Relaxed structures from a DFT study of interstitial Ta at the Frank partial of vacancy type in Si (Fd-3m)

They can include metastable forms and reference structures, such as a clean host or a free molecule. Learned potentials proposed many of the starting structures, and made any amorphous part.

The defect in the dipole's cell (Si616Ta, charge +1), relaxed in r2SCAN:
617
Lattice="21.269 -20.057 -2.2998 19.0102 20.057 1.6686 0 0 15.3992" pbc="T T T"
Si 34.013 -6.03 -0.564
Si 33.998 -3.617 -0.567
Si 36.261 -2.784 -0.585
Si 36.426 -0.394 -0.578
Si 31.85 -7.075 -0.543
Si 29.472 -3.179 -0.466
Si 23.025 -11.046 -0.359
Si 29.718 -10.619 -0.443
Si 25.252 -10.192 -0.39
Si 25.268 -7.842 -0.395
Si 20.742 -7.291 -0.36
Si 27.454 -6.871 -0.432
Si 20.725 -4.984 -0.364
Si 27.468 -4.518 -0.405
Si 22.929 -4.222 -0.378
Si 18.591 -1.133 -0.383
Si 18.47 -17.266 -0.302
Si 20.736 -16.52 -0.321
Si 20.755 -14.172 -0.322
Si 23.007 -13.394 -0.349
Si 16.24 -13.26 -0.28
Si 16.225 -10.908 -0.279
Si 18.504 -10.316 -0.32
Si 18.504 -8.001 -0.334
Si 14.019 -6.863 -0.285
Si 14.031 -4.531 -0.327
Si 16.338 -4.164 -0.347
Si 22.74 -1.938 -0.333
Si 24.863 -1.147 -0.303
Si 11.763 -9.684 -0.175
Si 11.728 -7.301 -0.151
Ta 29.268 -0.539 -0.151
Si 24.954 1.119 -0.224
Si 7.352 -6.045 -0.072
Si 27.272 1.347 -0.111
Si 7.385 -3.63 -0.032
Si 9.655 -2.881 -0.04
Si 0.579 0.391 0.042
Si 2.823 -0.385 0.057
Si 7.31 0.435 0.139
Si 9.545 -0.349 0.246
Si 31.079 0.883 0.803
Si 13.174 -1.359 1.271
Si 33.043 -0.377 1.287
Si 39.747 -0.382 1.348
Si 30.72 -6.395 1.402
Si 30.692 -3.988 1.382
Si 32.845 -2.848 1.36
Si 15.451 -1.136 1.421
Si 37.523 0.406 1.35
Si 30.734 3.214 1.398
Si 33.011 3.792 1.407
Si 32.982 6.183 1.438
Si 26.375 -13.276 1.545
Si 26.396 -10.905 1.531
Si 28.578 -9.919 1.491
Si 28.606 -7.541 1.484
Si 24.109 -7.172 1.536
Si 24.087 -4.847 1.548
Si 26.28 -3.95 1.528
Si 19.609 -1.919 1.545
Si 15.438 1.128 1.518
Si 28.551 7.433 1.538
Si 28.515 9.802 1.55
Si 21.874 -17.291 1.603
Si 24.13 -16.497 1.586
Si 17.337 -14.107 1.639
Si 24.148 -14.137 1.574
Si 19.611 -13.418 1.608
Si 19.626 -11.081 1.602
Si 21.878 -10.326 1.571
Si 21.885 -7.996 1.564
Si 15.107 -7.73 1.635
Si 17.398 -7.233 1.595
Si 17.415 -4.936 1.577
Si 19.634 -4.224 1.565
Si 12.959 -3.644 1.596
Si 26.036 -1.662 1.618
Si 21.756 -1.152 1.594
Si 21.763 1.149 1.626
Si 17.546 1.952 1.583
Si 23.974 4.177 1.628
Si 26.281 4.551 1.608
Si 26.282 6.901 1.598
Si 21.792 8.037 1.646
Si 24.08 10.981 1.62
Si 24.09 13.343 1.634
Si 12.842 -10.612 1.733
Si 15.118 -10.072 1.655
Si 23.93 1.897 1.688
Si 17.366 4.23 1.668
Si 12.779 4.417 1.736
Si 19.567 5.006 1.653
Si 19.553 7.313 1.669
Si 14.993 7.809 1.713
Si 15.02 10.169 1.722
Si 21.801 10.357 1.651
Si 17.248 11.044 1.691
Si 17.272 13.397 1.697
Si 19.529 14.185 1.674
Si 19.556 16.536 1.687
Si 21.83 17.289 1.674
Si 8.405 -6.976 1.843
Si 10.652 -6.355 1.799
Si 10.655 -3.939 1.844
Si 12.806 6.793 1.755
Si 10.567 10.58 1.774
Si 3.97 -3.553 1.924
Si 6.24 -2.801 1.911
Si 27.686 0.007 1.92
Si 10.697 3.14 1.934
Si 6.236 3.65 1.943
Si 6.246 6.041 1.916
Si 8.425 7.038 1.881
Si 6.194 -0.391 2.041
Si 3.957 0.402 1.998
Si 3.999 2.794 1.958
Si 10.561 0.678 2.227
Si 29.779 -0.933 2.603
Si 12.604 -0.112 3.139
Si 36.356 -0.393 3.241
Si 34.14 0.432 3.23
Si 31.867 -7.097 3.318
Si 34.026 -6.049 3.278
Si 34.031 -3.645 3.258
Si 29.51 -3.269 3.283
Si 36.273 -2.788 3.256
Si 34.068 2.852 3.319
Si 36.333 3.586 3.296
Si 29.719 -10.622 3.411
Si 27.452 -6.872 3.417
Si 27.462 -4.518 3.438
Si 16.448 -1.898 3.362
Si 14.227 1.585 3.435
Si 29.655 4.048 3.387
Si 29.638 6.455 3.42
Si 31.887 7.063 3.381
Si 18.45 -17.275 3.548
Si 20.722 -16.527 3.529
Si 20.747 -14.178 3.528
Si 23.001 -13.398 3.502
Si 23.022 -11.05 3.492
Si 18.48 -10.341 3.531
Si 25.248 -10.194 3.46
Si 18.49 -8.023 3.517
Si 25.266 -7.844 3.456
Si 20.729 -7.305 3.492
Si 20.711 -4.998 3.491
Si 14.028 -4.536 3.522
Si 16.335 -4.165 3.5
Si 22.912 -4.235 3.48
Si 22.76 -1.953 3.513
Si 18.59 -1.133 3.454
Si 18.573 1.167 3.497
Si 20.724 1.934 3.54
Si 27.361 3.654 3.525
Si 25.185 7.763 3.531
Si 25.174 10.114 3.533
Si 27.438 10.7 3.489
Si 16.191 -13.315 3.569
Si 16.198 -10.952 3.57
Si 14.013 -6.869 3.564
Si 24.879 -1.137 3.572
Si 24.906 1.13 3.643
Si 13.982 3.868 3.634
Si 20.667 4.239 3.568
Si 16.169 4.824 3.604
Si 22.887 4.951 3.555
Si 16.163 7.15 3.628
Si 22.897 7.252 3.562
Si 18.389 7.997 3.6
Si 18.402 10.33 3.609
Si 20.655 11.098 3.582
Si 13.897 13.269 3.648
Si 20.677 13.437 3.593
Si 16.127 14.136 3.628
Si 22.953 14.141 3.568
Si 16.146 16.499 3.63
Si 18.408 17.298 3.618
Si 11.758 -9.697 3.673
Si 11.724 -7.311 3.698
Si 11.672 7.482 3.694
Si 11.705 9.87 3.694
Si 13.877 10.888 3.653
Si 7.349 -6.041 3.782
Si 7.383 -3.628 3.82
Si 9.654 -2.88 3.811
Si 27.197 1.339 3.797
Si 9.566 6.311 3.805
Si 2.832 -0.386 3.921
Si 0.592 0.39 3.913
Si 7.37 2.868 3.872
Si 9.553 3.883 3.854
Si 7.309 0.435 3.993
Si 9.545 -0.348 4.099
Si 30.741 0.29 4.752
Si 13.176 -1.359 5.119
Si 32.971 -0.439 5.08
Si 30.72 -6.36 5.235
Si 30.72 -3.934 5.192
Si 32.896 -2.879 5.183
Si 39.704 -0.383 5.193
Si 37.459 0.397 5.188
Si 30.636 2.874 5.212
Si 32.894 3.662 5.245
Si 28.58 -9.909 5.341
Si 28.61 -7.525 5.331
Si 15.454 -1.135 5.265
Si 32.925 6.085 5.283
Si 24.124 -16.498 5.435
Si 24.146 -14.137 5.423
Si 26.375 -13.273 5.395
Si 26.398 -10.9 5.38
Si 21.873 -10.328 5.42
Si 21.884 -7.996 5.413
Si 17.387 -7.243 5.442
Si 24.111 -7.163 5.386
Si 17.403 -4.946 5.426
Si 24.098 -4.837 5.397
Si 19.619 -4.232 5.414
Si 26.287 -3.908 5.372
Si 12.959 -3.645 5.444
Si 19.596 -1.927 5.382
Si 21.74 -1.158 5.426
Si 15.442 1.129 5.357
Si 17.551 1.953 5.416
Si 26.277 6.887 5.445
Si 28.559 7.373 5.366
Si 28.52 9.76 5.389
Si 21.866 -17.292 5.451
Si 17.319 -14.123 5.486
Si 19.597 -13.427 5.455
Si 19.619 -11.089 5.45
Si 15.104 -10.09 5.501
Si 15.098 -7.745 5.482
Si 26.07 -1.614 5.504
Si 21.719 1.142 5.475
Si 23.87 1.897 5.543
Si 17.367 4.231 5.515
Si 23.964 4.173 5.476
Si 26.271 4.544 5.458
Si 19.568 5.006 5.498
Si 19.552 7.312 5.517
Si 21.792 8.035 5.491
Si 21.799 10.355 5.499
Si 17.249 11.042 5.542
Si 24.079 10.977 5.466
Si 24.089 13.341 5.483
Si 17.274 13.394 5.548
Si 19.53 14.183 5.525
Si 19.556 16.533 5.539
Si 21.831 17.288 5.527
Si 12.831 -10.638 5.576
Si 10.652 -6.357 5.646
Si 12.782 4.413 5.586
Si 12.81 6.788 5.603
Si 14.995 7.808 5.563
Si 15.022 10.169 5.571
Si 10.574 10.565 5.635
Si 8.408 -6.986 5.686
Si 10.656 -3.941 5.692
Si 8.426 7.035 5.734
Si 3.968 -3.555 5.777
Si 6.238 -2.8 5.763
Si 27.702 0.075 5.793
Si 4.001 2.793 5.811
Si 10.7 3.139 5.784
Si 6.236 3.649 5.796
Si 6.247 6.04 5.768
Si 6.195 -0.391 5.897
Si 3.959 0.402 5.858
Si 10.569 0.678 6.078
Si 29.738 -0.711 6.715
Si 12.615 -0.109 6.988
Si 31.868 -7.1 7.146
Si 34.027 -6.055 7.131
Si 34.028 -3.656 7.118
Si 29.578 -3.18 7.1
Si 36.262 -2.789 7.107
Si 36.287 -0.393 7.091
Si 34.04 0.405 7.064
Si 36.299 3.57 7.142
Si 16.447 -1.9 7.208
Si 34.026 2.822 7.159
Si 29.633 3.947 7.198
Si 31.867 7.029 7.219
Si 23.001 -13.393 7.348
Si 23.027 -11.042 7.338
Si 29.721 -10.627 7.255
Si 25.256 -10.178 7.307
Si 25.282 -7.821 7.302
Si 20.722 -7.31 7.339
Si 27.473 -6.825 7.263
Si 20.703 -5.005 7.336
Si 27.493 -4.448 7.272
Si 16.332 -4.167 7.349
Si 22.899 -4.238 7.321
Si 18.589 -1.135 7.298
Si 18.543 1.164 7.345
Si 14.243 1.587 7.284
Si 29.629 6.384 7.254
Si 27.442 10.684 7.325
Si 18.435 -17.274 7.393
Si 20.713 -16.527 7.375
Si 20.745 -14.177 7.373
Si 16.184 -13.319 7.417
Si 16.194 -10.956 7.418
Si 18.476 -10.345 7.378
Si 18.484 -8.027 7.364
Si 14.012 -6.871 7.41
Si 14.027 -4.538 7.37
Si 22.714 -1.959 7.358
Si 24.817 -1.143 7.393
Si 20.685 1.934 7.385
Si 27.327 3.656 7.394
Si 20.662 4.24 7.416
Si 22.881 4.956 7.403
Si 22.895 7.255 7.41
Si 25.183 7.767 7.375
Si 25.174 10.114 7.379
Si 20.655 11.095 7.433
Si 20.675 13.435 7.445
Si 22.952 14.138 7.418
Si 11.758 -9.701 7.515
Si 11.723 -7.315 7.544
Si 24.82 1.123 7.497
Si 13.984 3.868 7.486
Si 16.172 4.823 7.455
Si 16.163 7.151 7.48
Si 11.677 7.47 7.545
Si 18.39 7.995 7.451
Si 11.715 9.853 7.546
Si 18.4 10.328 7.462
Si 13.881 10.885 7.504
Si 13.902 13.265 7.5
Si 16.128 14.136 7.478
Si 16.144 16.5 7.481
Si 18.404 17.297 7.469
Si 7.351 -6.044 7.624
Si 27.093 1.359 7.632
Si 7.385 -3.63 7.667
Si 9.656 -2.881 7.659
Si 7.374 2.866 7.722
Si 9.557 3.88 7.704
Si 9.57 6.305 7.655
Si 2.809 -0.387 7.769
Si 0.557 0.388 7.761
Si 7.317 0.434 7.842
Si 9.552 -0.349 7.948
Si 30.696 0.328 8.799
Si 30.74 -3.968 9.012
Si 32.891 -2.878 9.049
Si 13.182 -1.358 8.968
Si 32.929 -0.434 8.981
Si 39.667 -0.381 9.046
Si 37.403 0.397 9.043
Si 30.73 -6.382 9.065
Si 15.461 -1.136 9.117
Si 30.613 2.891 9.11
Si 32.879 3.664 9.094
Si 32.917 6.085 9.128
Si 26.375 -13.272 9.241
Si 26.398 -10.9 9.225
Si 28.581 -9.912 9.182
Si 28.612 -7.53 9.17
Si 24.111 -7.161 9.23
Si 24.092 -4.836 9.233
Si 26.275 -3.898 9.206
Si 19.582 -1.926 9.236
Si 15.448 1.129 9.216
Si 28.559 7.362 9.196
Si 28.522 9.751 9.227
Si 21.868 -17.29 9.293
Si 24.126 -16.496 9.28
Si 17.328 -14.108 9.334
Si 24.147 -14.135 9.269
Si 19.605 -13.42 9.302
Si 19.625 -11.082 9.296
Si 21.877 -10.324 9.266
Si 15.111 -10.08 9.348
Si 21.886 -7.994 9.258
Si 15.101 -7.738 9.329
Si 17.39 -7.239 9.291
Si 17.405 -4.943 9.275
Si 19.622 -4.231 9.264
Si 12.961 -3.644 9.293
Si 25.975 -1.615 9.331
Si 21.72 -1.157 9.278
Si 21.663 1.143 9.325
Si 17.557 1.951 9.28
Si 23.953 4.183 9.33
Si 26.257 4.574 9.308
Si 26.271 6.908 9.296
Si 21.794 8.033 9.343
Si 21.801 10.353 9.35
Si 24.081 10.975 9.315
Si 24.09 13.339 9.332
Si 12.835 -10.623 9.423
Si 23.795 1.913 9.378
Si 17.368 4.229 9.367
Si 12.784 4.413 9.439
Si 19.569 5.003 9.351
Si 19.554 7.31 9.368
Si 14.994 7.811 9.417
Si 15.019 10.174 9.428
Si 17.247 11.045 9.395
Si 17.268 13.398 9.403
Si 19.525 14.185 9.377
Si 19.548 16.535 9.394
Si 21.825 17.287 9.379
Si 8.408 -6.981 9.53
Si 10.654 -6.356 9.493
Si 10.657 -3.94 9.541
Si 12.81 6.79 9.46
Si 10.573 10.561 9.471
Si 3.969 -3.556 9.624
Si 6.24 -2.803 9.61
Si 27.578 0.079 9.601
Si 10.702 3.138 9.635
Si 6.237 3.648 9.643
Si 6.247 6.039 9.616
Si 8.427 7.032 9.581
Si 6.197 -0.392 9.74
Si 3.96 0.401 9.696
Si 4.001 2.792 9.657
Si 10.57 0.676 9.928
Si 29.518 -0.938 10.476
Si 12.615 -0.113 10.839
Si 29.526 -3.329 10.912
Si 31.845 -7.06 11.022
Si 34.007 -6.025 11.002
Si 33.99 -3.614 11.013
Si 36.239 -2.776 10.975
Si 36.244 -0.379 10.974
Si 33.982 0.449 10.967
Si 34.028 2.867 11.013
Si 36.308 3.583 10.993
Si 29.717 -10.616 11.106
Si 25.268 -7.84 11.147
Si 27.457 -6.873 11.106
Si 27.452 -4.52 11.1
Si 16.448 -1.896 11.065
Si 14.239 1.583 11.137
Si 29.632 3.997 11.069
Si 29.63 6.42 11.104
Si 31.877 7.048 11.066
Si 18.455 -17.266 11.238
Si 20.726 -16.522 11.221
Si 20.75 -14.173 11.221
Si 23.004 -13.394 11.197
Si 23.025 -11.046 11.187
Si 18.502 -10.317 11.227
Si 25.251 -10.19 11.155
Si 18.5 -8.006 11.213
Si 20.735 -7.298 11.188
Si 20.715 -4.996 11.186
Si 14.03 -4.533 11.22
Si 16.336 -4.164 11.2
Si 22.914 -4.235 11.172
Si 22.689 -1.962 11.213
Si 18.59 -1.133 11.159
Si 24.783 -1.137 11.246
Si 18.555 1.167 11.215
Si 27.322 3.712 11.245
Si 25.183 7.772 11.232
Si 25.174 10.119 11.233
Si 27.442 10.692 11.162
Si 16.239 -13.255 11.269
Si 16.225 -10.908 11.267
Si 14.017 -6.865 11.26
Si 24.743 1.134 11.32
Si 20.701 1.935 11.268
Si 13.986 3.865 11.337
Si 20.662 4.24 11.273
Si 16.173 4.822 11.306
Si 22.881 4.957 11.262
Si 16.164 7.149 11.331
Si 22.896 7.256 11.265
Si 18.391 7.995 11.301
Si 18.402 10.328 11.312
Si 20.656 11.095 11.282
Si 20.676 13.435 11.294
Si 16.117 14.143 11.334
Si 22.953 14.138 11.266
Si 16.124 16.509 11.342
Si 18.39 17.299 11.323
Si 11.763 -9.689 11.365
Si 11.726 -7.305 11.394
Si 26.993 1.436 11.404
Si 11.672 7.484 11.397
Si 11.704 9.873 11.401
Si 13.874 10.896 11.362
Si 13.887 13.279 11.368
Si 7.353 -6.046 11.474
Si 7.386 -3.631 11.516
Si 9.656 -2.881 11.508
Si 9.568 6.309 11.506
Si 2.818 -0.387 11.606
Si 0.572 0.39 11.589
Si 7.372 2.867 11.57
Si 9.555 3.882 11.554
Si 7.314 0.434 11.689
Si 9.549 -0.35 11.796
Si 13.18 -1.359 12.822
Si 29.745 -0.601 12.783
Si 30.694 -6.324 12.946
Si 32.811 -2.802 12.94
Si 39.708 -0.38 12.873
Si 37.467 0.406 12.867
Si 28.578 -9.908 13.037
Si 28.605 -7.525 13.03
Si 30.628 -3.877 12.965
Si 15.458 -1.136 12.972
Si 32.967 -0.32 12.988
Si 32.992 3.806 12.964
Si 32.984 6.187 12.984
Si 28.555 7.409 13.038
Si 21.871 -17.289 13.145
Si 24.128 -16.496 13.131
Si 24.147 -14.135 13.12
Si 26.375 -13.272 13.092
Si 19.634 -11.071 13.149
Si 26.396 -10.9 13.077
Si 21.885 -10.319 13.118
Si 21.891 -7.989 13.109
Si 17.402 -7.227 13.142
Si 24.116 -7.164 13.083
Si 17.414 -4.932 13.126
Si 24.109 -4.838 13.087
Si 19.632 -4.222 13.114
Si 26.31 -3.93 13.066
Si 12.961 -3.645 13.145
Si 19.59 -1.917 13.097
Si 25.992 -1.65 13.148
Si 21.731 -1.15 13.144
Si 15.442 1.128 13.07
Si 17.55 1.951 13.137
Si 30.708 3.255 13.061
Si 28.519 9.785 13.071
Si 17.352 -14.087 13.186
Si 19.623 -13.408 13.155
Si 15.13 -10.056 13.201
Si 15.111 -7.718 13.182
Si 21.716 1.15 13.206
Si 17.367 4.229 13.22
Si 23.963 4.185 13.189
Si 26.266 4.581 13.177
Si 19.568 5.005 13.204
Si 26.276 6.92 13.158
Si 19.554 7.311 13.22
Si 21.793 8.036 13.195
Si 21.801 10.356 13.2
Si 17.247 11.044 13.242
Si 24.081 10.979 13.167
Si 24.091 13.342 13.182
Si 17.269 13.398 13.249
Si 19.527 14.184 13.224
Si 19.55 16.535 13.238
Si 21.827 17.287 13.225
Si 12.852 -10.587 13.279
Si 10.654 -6.355 13.346
Si 27.563 0.096 13.26
Si 23.867 1.911 13.278
Si 12.782 4.414 13.286
Si 12.809 6.79 13.306
Si 14.994 7.809 13.265
Si 15.019 10.171 13.276
Si 10.562 10.589 13.331
Si 8.408 -6.98 13.384
Si 10.657 -3.939 13.392
Si 8.425 7.04 13.43
Si 3.97 -3.554 13.472
Si 6.24 -2.803 13.458
Si 3.959 0.402 13.542
Si 4 2.794 13.505
Si 10.699 3.138 13.484
Si 6.236 3.651 13.491
Si 6.246 6.042 13.464
Si 6.195 -0.392 13.588
Si 10.565 0.677 13.777
Si 31.089 1.02 13.764
Si 12.608 -0.112 14.689
Si 34.244 0.448 14.826
Si 36.354 3.605 14.845
Si 16.449 -1.896 14.919
Si 34.095 2.881 14.868
Si 31.902 7.095 14.926
Si 14.231 1.585 14.988
Si 29.656 4.224 14.957
Si 29.623 6.579 14.983
Si 27.442 10.694 15.023
Si 18.556 1.167 15.065
Si 20.702 1.935 15.119
Si 27.39 3.696 15.078
Si 20.664 4.241 15.124
Si 22.884 4.959 15.113
Si 22.896 7.258 15.116
Si 25.183 7.778 15.088
Si 25.173 10.124 15.086
Si 20.656 11.097 15.132
Si 20.677 13.436 15.142
Si 22.954 14.139 15.116
Si 13.982 3.868 15.186
Si 16.17 4.823 15.155
Si 16.163 7.15 15.179
Si 11.671 7.482 15.242
Si 18.389 7.996 15.15
Si 11.705 9.87 15.243
Si 18.402 10.329 15.16
Si 13.875 10.892 15.207
Si 13.891 13.275 15.21
Si 16.121 14.141 15.178
Si 16.135 16.506 15.184
Si 18.399 17.3 15.168
Si 7.37 2.868 15.42
Si 9.553 3.883 15.402
Si 9.566 6.311 15.354
